Relaxed structures from a DFT study of Cu on Ga's site at the As core of the Frank partial of vacancy type in GaAs (F-43m)

They can include metastable forms and reference structures, such as a clean host or a free molecule. Learned potentials proposed many of the starting structures, and made any amorphous part.

The defect in the dipole's cell (As308CuGa307, charge +1), relaxed in r2SCAN:
616
Lattice="21.3215 -21.2769 -1.8854 20.0624 21.2769 1.9412 0 0 16.0337" pbc="T T T"
As 23.971 -11.881 0.049
Ga 26.29 -11.05 0.025
As 26.29 -8.591 0.031
Ga 28.536 -7.624 0.003
As 33.071 -7.458 0.028
Ga 7.863 -6.639 0.043
Ga 35.275 -6.261 0.049
As 28.509 -5.215 0.02
Ga 24.007 -4.548 0.04
As 7.909 -4.173 0.033
Ga 30.553 -3.888 0.032
As 35.279 -3.735 0.048
Ga 10.271 -3.613 -0.033
Ga 3.35 -2.96 0.03
As 24.101 -2.113 0.038
Ga 29.54 -1.701 0.034
Ga 26.364 -1.227 0.02
As 3.492 -0.478 0.043
As 37.709 -0.355 0.049
As 19.106 -18.343 0.091
Ga 21.494 -17.583 0.093
As 21.588 -15.12 0.072
Ga 23.948 -14.346 0.057
Ga 16.949 -14.102 0.077
As 17 -11.636 0.071
Ga 19.348 -10.951 0.065
Ga 12.432 -10.403 0.078
As 19.377 -8.5 0.063
As 12.444 -7.947 0.09
Ga 21.7 -7.758 0.053
Ga 14.813 -7.387 0.061
As 21.705 -5.312 0.053
As 14.842 -4.954 0.062
Ga 17.189 -4.325 0.068
Ga 37.638 -2.851 0.054
As 17.239 -1.905 0.088
Ga 19.556 -1.171 0.067
Ga 12.665 -0.576 0.101
Ga 14.911 2.135 0.213
As 12.548 1.769 0.889
Ga 9.508 7.504 1.777
As 9.551 9.99 1.85
As 7.381 6.149 1.93
As 14.11 7.653 1.943
Ga 11.683 11.326 1.908
Ga 27.474 -14.305 2.021
As 27.48 -11.801 2.033
Ga 29.696 -10.649 1.994
As 29.765 -8.179 2.02
Ga 25.15 -7.775 2.038
Ga 31.891 -6.792 2.035
As 25.148 -5.323 2.041
Ga 27.406 -4.395 2.024
As 31.887 -4.276 2.036
As 4.5 -3.84 2.032
Ga 6.887 -3.17 2.036
Ga 34.055 -2.934 2.045
As 27.725 -1.963 2.028
Ga 22.994 -1.25 2.046
As 7.163 -0.667 2.023
As 34.066 -0.306 2.04
Ga 4.809 0.31 2.021
Ga 31.876 0.99 2.029
As 22.987 1.177 2.042
Ga 25.296 1.95 2.029
As 4.978 2.808 2.007
As 32.156 3.474 2.02
Ga 7.407 3.559 1.971
Ga 34.542 4.03 2.023
As 25.3 4.358 2.019
As 18.517 4.53 2.031
Ga 27.647 4.926 2.017
Ga 20.812 5.305 2.018
As 34.653 6.517 2.013
As 27.726 7.36 2.003
As 20.847 7.743 1.992
Ga 30.106 7.863 2.007
Ga 23.162 8.48 1.994
Ga 16.349 8.588 1.969
As 30.124 10.321 1.999
As 23.187 10.923 1.981
As 16.311 11.029 1.951
Ga 25.527 11.604 1.987
Ga 18.615 11.868 1.963
As 25.561 14.05 1.977
As 18.637 14.323 1.954
Ga 20.976 15.104 1.965
As 21.041 17.563 1.958
As 22.682 -18.409 2.101
Ga 17.939 -17.491 2.094
As 25.128 -15.154 2.063
As 18.065 -15.012 2.081
Ga 20.428 -14.281 2.077
As 20.48 -11.816 2.069
As 13.547 -11.336 2.072
Ga 22.818 -11.051 2.055
Ga 15.901 -10.716 2.075
As 22.84 -8.592 2.054
As 15.92 -8.264 2.076
As 8.957 -7.566 2.055
Ga 18.27 -7.623 2.069
Ga 11.307 -6.96 2.064
As 18.291 -5.185 2.072
As 11.32 -4.476 2.068
Ga 20.608 -4.455 2.06
Ga 13.728 -4.106 2.067
As 20.686 -2.018 2.061
As 13.695 -1.708 2.068
Ga 16.073 -1.067 2.075
Ga 38.95 0.454 2.051
As 16.239 1.328 2.074
Ga 18.511 2.1 2.054
Ga 13.923 5.259 2.134
As 11.483 4.819 2.566
As 12.736 1.523 3.374
As 10.855 6.927 3.708
Ga 12.912 8.302 3.915
As 12.894 10.729 3.925
As 15.149 14.255 3.943
As 17.501 17.6 3.948
As 19.967 20.876 3.948
Ga 26.281 -11.051 4.041
As 26.284 -8.59 4.044
As 12.446 -7.935 4.045
Ga 28.518 -7.599 4.021
As 33.072 -7.461 4.042
As 28.499 -5.197 4.032
Ga 24.013 -4.552 4.049
Ga 30.552 -3.886 4.037
As 35.278 -3.734 4.048
Ga 3.35 -2.961 4.028
Ga 29.537 -1.701 4.014
Ga 26.367 -1.235 4.045
As 3.497 -0.479 4.001
Ga 1.16 0.395 3.996
As 30.534 0.494 4.037
Ga 35.36 0.516 4.036
As 26.399 1.147 4.042
Ga 21.855 2.018 4.044
Ga 15.041 2.119 4.019
As 8.546 2.602 4.046
As 35.617 3.047 4.032
Ga 3.755 3.644 3.988
As 28.736 4.116 4.04
As 21.907 4.453 4.029
Ga 31.125 4.477 4.037
Ga 24.217 5.191 4.036
Ga 17.421 5.35 4.039
As 31.212 6.936 4.016
Ga 33.578 7.479 4.02
As 24.274 7.621 3.999
As 17.446 7.782 3.991
Ga 26.614 8.276 3.985
Ga 19.741 8.588 3.999
As 26.642 10.71 3.985
As 19.75 11.035 3.975
Ga 29.017 11.251 4
Ga 15.135 11.781 3.952
Ga 22.076 11.797 3.982
As 22.118 14.252 3.972
Ga 24.471 14.967 3.983
Ga 17.467 15.132 3.956
Ga 19.87 18.4 3.957
As 19.108 -18.343 4.101
Ga 21.496 -17.585 4.105
As 21.586 -15.122 4.084
Ga 23.945 -14.348 4.072
Ga 16.948 -14.107 4.084
As 23.966 -11.883 4.062
As 17.002 -11.64 4.077
Ga 19.35 -10.952 4.074
Ga 12.439 -10.391 4.06
As 19.379 -8.501 4.071
Ga 21.704 -7.76 4.061
Ga 14.812 -7.366 4.085
Ga 7.857 -6.636 4.06
Ga 35.274 -6.26 4.056
As 21.709 -5.314 4.062
As 14.833 -4.927 4.093
Ga 17.185 -4.32 4.075
As 7.897 -4.165 4.064
Ga 37.637 -2.849 4.062
As 24.102 -2.117 4.053
As 17.238 -1.899 4.062
Ga 19.555 -1.164 4.053
Ga 12.694 -0.773 4.123
As 37.708 -0.353 4.053
Ga 8.234 0.105 4.145
As 19.553 1.267 4.083
As 15.155 4.511 4.072
Ga 10.265 -3.64 4.176
Ga 11.008 3.11 4.251
As 10.345 -1.221 4.812
Ga 28.614 1.825 4.797
Ga 9.541 7.351 5.802
As 9.593 9.89 5.836
As 7.348 6.144 5.902
As 14 7.525 5.943
Ga 11.683 11.318 5.926
As 27.49 -11.809 6.038
Ga 29.711 -10.665 5.961
As 29.773 -8.189 6.007
Ga 31.886 -6.779 6.038
Ga 27.411 -4.397 6.046
As 31.884 -4.262 6.045
As 4.466 -3.851 6.041
As 27.745 -1.966 6.045
As 34.126 -0.335 6.048
Ga 4.661 0.335 6.03
Ga 31.934 0.869 6.039
As 22.939 1.167 6.047
Ga 25.22 1.91 6.034
As 4.948 2.818 5.999
As 32.153 3.411 6.029
Ga 7.37 3.593 6.012
Ga 34.528 4.02 6.035
As 25.338 4.34 6.023
Ga 27.67 5.059 6.021
Ga 20.807 5.293 6.036
As 34.651 6.509 6.026
As 27.713 7.458 6.01
As 20.863 7.735 5.998
Ga 30.11 7.882 6.014
Ga 16.256 8.519 5.983
Ga 23.174 8.482 6.001
As 30.132 10.336 6.007
As 23.19 10.923 5.988
As 16.283 10.982 5.961
Ga 25.534 11.586 5.995
Ga 18.593 11.845 5.974
As 25.561 14.038 5.989
As 18.626 14.307 5.963
Ga 20.968 15.096 5.971
As 21.04 17.558 5.962
As 22.69 -18.407 6.115
Ga 17.937 -17.49 6.102
As 25.139 -15.152 6.077
As 18.064 -15.01 6.091
Ga 20.426 -14.28 6.087
Ga 27.495 -14.317 6.05
As 20.481 -11.815 6.079
As 13.537 -11.315 6.078
Ga 22.818 -11.05 6.068
Ga 15.899 -10.728 6.08
As 22.841 -8.591 6.066
As 15.92 -8.28 6.078
Ga 25.152 -7.774 6.053
As 8.973 -7.573 6.061
Ga 18.267 -7.626 6.076
Ga 11.358 -7.09 6.077
As 25.15 -5.322 6.054
As 18.285 -5.189 6.077
As 11.407 -4.662 6.084
Ga 20.602 -4.46 6.065
Ga 13.74 -4 6.099
Ga 6.832 -3.169 6.065
Ga 34.07 -2.946 6.053
As 20.655 -2.025 6.067
As 13.847 -1.553 6.133
Ga 22.97 -1.26 6.053
Ga 16.199 -1.03 6.085
As 6.919 -0.64 6.086
Ga 38.958 0.453 6.059
As 16.052 1.373 6.127
Ga 18.386 2.112 6.075
As 18.505 4.537 6.061
Ga 13.91 5.073 6.076
As 12.088 3.449 6.398
As 10.377 -1.185 7.341
Ga 28.614 1.826 7.27
As 10.699 6.883 7.844
Ga 12.834 8.21 7.935
As 12.875 10.67 7.933
Ga 28.543 -7.633 8.034
As 33.067 -7.448 8.047
As 28.513 -5.221 8.045
As 7.913 -4.171 8.049
Ga 10.275 -3.615 7.985
Ga 3.351 -2.956 8.046
Ga 26.364 -1.229 8.035
Ga 8.328 0.207 7.964
Ga 1.158 0.397 8.035
As 30.532 0.495 8.037
As 26.398 1.153 8.029
As 8.576 2.826 8.046
As 35.618 3.045 8.039
Ga 3.767 3.648 8.005
As 28.734 4.122 8.01
As 21.919 4.45 8.037
Ga 31.125 4.478 8.017
Ga 24.225 5.19 8.012
As 31.212 6.938 8.017
Ga 33.574 7.494 8.024
As 24.274 7.621 8.01
As 17.456 7.785 7.981
Ga 26.614 8.273 8.03
Ga 19.749 8.588 7.99
As 26.64 10.706 8.011
As 19.752 11.034 7.979
Ga 29.013 11.248 8.01
Ga 15.112 11.762 7.955
Ga 22.076 11.795 7.988
As 15.141 14.247 7.95
As 22.111 14.248 7.979
Ga 24.46 14.959 7.986
Ga 17.462 15.13 7.962
As 17.502 17.6 7.955
Ga 19.876 18.403 7.964
As 19.991 20.88 7.956
As 19.107 -18.343 8.109
Ga 21.495 -17.582 8.113
As 21.589 -15.119 8.092
Ga 23.949 -14.344 8.083
Ga 16.95 -14.102 8.094
As 23.974 -11.881 8.071
As 17.002 -11.635 8.088
Ga 26.295 -11.052 8.052
Ga 19.349 -10.95 8.082
Ga 12.433 -10.402 8.095
As 26.294 -8.593 8.054
As 19.377 -8.499 8.08
As 12.444 -7.946 8.107
Ga 21.702 -7.758 8.069
Ga 14.813 -7.382 8.078
Ga 7.865 -6.639 8.06
Ga 35.273 -6.257 8.066
As 21.705 -5.311 8.07
As 14.84 -4.946 8.08
Ga 24.008 -4.549 8.057
Ga 17.189 -4.323 8.085
Ga 30.554 -3.889 8.054
As 35.278 -3.732 8.065
Ga 37.638 -2.849 8.071
As 24.099 -2.113 8.055
As 17.237 -1.903 8.107
Ga 29.538 -1.703 8.053
Ga 19.555 -1.17 8.084
Ga 12.693 -0.577 8.104
As 3.493 -0.472 8.059
As 37.709 -0.354 8.065
Ga 35.36 0.514 8.061
As 19.561 1.261 8.052
Ga 21.861 2.016 8.053
Ga 10.696 4.385 8.149
As 15.125 4.525 8.113
Ga 17.398 5.356 8.075
Ga 14.959 2.123 8.231
As 12.594 1.768 8.858
Ga 9.471 7.571 9.811
As 14.101 7.663 9.935
As 9.533 10.028 9.896
Ga 11.682 11.34 9.924
Ga 27.406 -4.394 10.042
As 4.503 -3.835 10.048
As 27.725 -1.962 10.045
As 7.169 -0.654 10.04
Ga 4.809 0.315 10.038
Ga 31.876 0.99 10.045
Ga 25.295 1.95 10.045
As 4.964 2.816 10.027
As 32.156 3.474 10.037
Ga 7.368 3.603 10.039
Ga 34.542 4.03 10.04
As 25.299 4.359 10.037
Ga 27.647 4.926 10.034
Ga 20.825 5.305 10.042
As 7.364 6.18 9.959
As 34.653 6.517 10.03
As 27.726 7.36 10.02
As 20.854 7.744 10.005
Ga 30.107 7.863 10.023
Ga 23.167 8.482 10.01
Ga 16.346 8.593 9.977
As 30.125 10.322 10.015
As 23.19 10.925 9.996
As 16.31 11.033 9.964
Ga 25.53 11.606 10.003
Ga 18.616 11.871 9.979
As 25.563 14.053 9.993
As 18.637 14.325 9.97
Ga 20.977 15.106 9.981
As 21.043 17.565 9.974
As 22.683 -18.409 10.121
Ga 17.939 -17.492 10.111
As 25.131 -15.155 10.091
As 18.065 -15.012 10.099
Ga 20.428 -14.281 10.097
Ga 27.48 -14.308 10.07
As 20.48 -11.816 10.086
As 27.483 -11.804 10.066
As 13.547 -11.335 10.088
Ga 22.817 -11.051 10.075
Ga 15.901 -10.715 10.091
Ga 29.704 -10.662 10.057
As 22.839 -8.592 10.071
As 15.919 -8.262 10.092
As 29.769 -8.189 10.06
Ga 25.15 -7.775 10.057
As 8.959 -7.566 10.072
Ga 18.269 -7.621 10.085
Ga 11.309 -6.959 10.081
Ga 31.891 -6.795 10.062
As 25.147 -5.323 10.059
As 18.289 -5.183 10.09
As 11.321 -4.474 10.088
Ga 20.606 -4.454 10.076
As 31.887 -4.278 10.058
Ga 13.728 -4.095 10.086
Ga 6.891 -3.167 10.051
Ga 34.056 -2.935 10.064
As 20.683 -2.017 10.079
As 13.69 -1.694 10.096
Ga 22.992 -1.25 10.063
Ga 16.074 -1.068 10.101
As 34.066 -0.307 10.057
Ga 38.95 0.454 10.068
As 22.985 1.178 10.059
As 16.247 1.325 10.116
Ga 18.517 2.098 10.078
As 18.535 4.528 10.062
Ga 13.998 5.27 10.129
As 11.573 4.757 10.517
As 12.733 1.529 11.447
As 10.87 6.878 11.672
Ga 12.908 8.297 11.914
As 12.89 10.727 11.934
Ga 28.513 -7.593 12.045
Ga 3.352 -2.959 12.045
Ga 29.538 -1.7 12.035
As 3.497 -0.478 12.016
Ga 1.161 0.395 12.012
As 35.617 3.047 12.049
Ga 3.756 3.643 12.022
As 31.212 6.937 12.033
Ga 33.578 7.479 12.037
As 24.274 7.622 12.016
As 17.453 7.789 11.997
Ga 26.615 8.277 12.002
Ga 19.748 8.591 12.009
As 26.643 10.711 12.002
As 19.754 11.039 11.99
Ga 29.018 11.252 12.016
Ga 15.133 11.781 11.965
Ga 22.079 11.8 11.997
As 15.148 14.256 11.958
As 22.121 14.256 11.988
Ga 24.474 14.97 11.999
Ga 17.468 15.134 11.971
As 17.501 17.601 11.964
Ga 19.87 18.401 11.973
As 19.966 20.877 11.965
As 19.107 -18.344 12.119
Ga 21.496 -17.587 12.125
As 21.586 -15.123 12.104
Ga 23.945 -14.35 12.096
Ga 16.947 -14.108 12.1
As 23.963 -11.884 12.082
As 17.001 -11.64 12.093
Ga 26.277 -11.05 12.065
Ga 19.349 -10.952 12.09
Ga 12.439 -10.391 12.077
As 26.281 -8.589 12.064
As 19.378 -8.501 12.087
As 12.446 -7.935 12.062
Ga 21.702 -7.759 12.077
As 33.077 -7.475 12.062
Ga 14.811 -7.364 12.101
Ga 7.857 -6.636 12.076
Ga 35.276 -6.264 12.074
As 21.708 -5.313 12.078
As 28.496 -5.193 12.053
As 14.831 -4.923 12.112
Ga 24.01 -4.55 12.065
Ga 17.185 -4.32 12.095
As 7.896 -4.166 12.08
Ga 30.551 -3.886 12.057
As 35.279 -3.737 12.066
Ga 37.637 -2.85 12.079
As 24.101 -2.115 12.069
As 17.236 -1.9 12.087
Ga 19.554 -1.164 12.074
Ga 26.366 -1.231 12.061
As 37.708 -0.354 12.07
As 30.535 0.496 12.054
Ga 35.36 0.515 12.053
As 26.399 1.15 12.058
As 19.555 1.267 12.109
Ga 21.856 2.019 12.065
Ga 15.037 2.126 12.055
As 8.541 2.608 12.063
As 28.736 4.117 12.058
As 15.158 4.52 12.101
As 21.91 4.453 12.055
Ga 31.126 4.477 12.053
Ga 24.219 5.192 12.057
Ga 17.426 5.356 12.062
Ga 10.263 -3.642 12.195
Ga 12.69 -0.769 12.166
Ga 8.239 0.106 12.167
Ga 10.997 3.133 12.242
As 10.341 -1.226 12.837
Ga 28.615 1.825 12.814
Ga 9.615 7.223 13.832
As 7.375 6.106 13.933
As 14.044 7.595 13.942
As 9.626 9.818 13.878
Ga 11.682 11.298 13.944
Ga 29.718 -10.679 13.969
As 29.774 -8.199 14.019
Ga 4.661 0.33 14.047
As 4.961 2.808 14.021
As 32.154 3.411 14.046
As 25.341 4.341 14.043
Ga 27.672 5.061 14.039
As 34.65 6.509 14.043
As 27.712 7.459 14.027
As 20.859 7.736 14.014
Ga 30.11 7.883 14.031
Ga 23.171 8.482 14.018
Ga 16.294 8.555 13.991
As 30.132 10.337 14.024
As 23.189 10.922 14.005
As 16.297 11.007 13.975
Ga 25.533 11.586 14.012
Ga 18.604 11.858 13.99
As 25.561 14.038 14.006
As 18.632 14.316 13.979
Ga 20.973 15.101 13.988
As 21.042 17.561 13.978
As 22.693 -18.409 14.132
Ga 17.936 -17.491 14.119
As 25.15 -15.158 14.093
As 18.061 -15.011 14.107
Ga 20.423 -14.28 14.104
Ga 27.514 -14.326 14.066
As 20.477 -11.816 14.095
As 27.494 -11.816 14.053
As 13.536 -11.315 14.095
Ga 22.813 -11.048 14.084
Ga 15.899 -10.728 14.096
As 22.837 -8.589 14.082
As 15.92 -8.281 14.094
Ga 25.146 -7.77 14.068
As 8.971 -7.573 14.078
Ga 18.267 -7.628 14.093
Ga 11.357 -7.09 14.095
Ga 31.888 -6.788 14.054
As 25.147 -5.318 14.07
As 18.286 -5.191 14.095
As 11.405 -4.663 14.102
Ga 20.602 -4.461 14.083
Ga 27.405 -4.387 14.06
As 31.886 -4.27 14.061
Ga 13.738 -4.001 14.121
As 4.465 -3.854 14.058
Ga 6.83 -3.169 14.081
Ga 34.071 -2.95 14.07
As 20.657 -2.026 14.084
As 27.743 -1.958 14.06
Ga 22.971 -1.261 14.071
Ga 16.191 -1.026 14.107
As 6.916 -0.647 14.101
As 34.126 -0.337 14.065
Ga 38.959 0.452 14.076
Ga 31.935 0.87 14.056
As 22.942 1.167 14.065
Ga 25.222 1.911 14.052
Ga 18.381 2.114 14.098
Ga 7.404 3.553 14.086
Ga 34.528 4.02 14.051
As 18.493 4.541 14.089
Ga 13.883 5.171 14.059
Ga 20.799 5.295 14.059
As 13.84 -1.555 14.171
As 16.045 1.379 14.16
As 11.862 3.848 14.374
Ga 28.615 1.828 15.287
As 10.354 -1.185 15.366
As 10.834 6.741 15.875
Ga 8.3 0.236 15.985
As 26.4 1.154 16.047
Ga 3.776 3.639 16.022
As 28.735 4.123 16.027
Ga 31.126 4.478 16.034
Ga 24.224 5.191 16.029
As 31.211 6.938 16.034
Ga 33.574 7.494 16.041
As 24.271 7.621 16.028
As 17.449 7.783 16
Ga 12.885 8.204 15.961
Ga 26.612 8.273 16.048
Ga 19.744 8.584 16.009
As 12.882 10.665 15.951
As 26.639 10.706 16.028
As 19.75 11.032 15.996
Ga 29.012 11.248 16.027
Ga 15.119 11.761 15.974
Ga 22.074 11.793 16.006
As 15.144 14.246 15.968
As 22.11 14.246 15.996
Ga 24.458 14.957 16.004
Ga 17.465 15.13 15.98
As 17.503 17.601 15.972
Ga 19.877 18.403 15.981
As 19.992 20.879 15.973
Ga 1.159 0.396 16.052
As 30.533 0.496 16.054
Ga 35.36 0.513 16.078
As 19.563 1.26 16.068
Ga 21.862 2.016 16.07
As 8.683 2.776 16.063
As 35.617 3.044 16.056
As 15.047 4.541 16.122
As 21.917 4.45 16.055
Ga 17.344 5.351 16.088
Cu 10.703 4.38 16.324
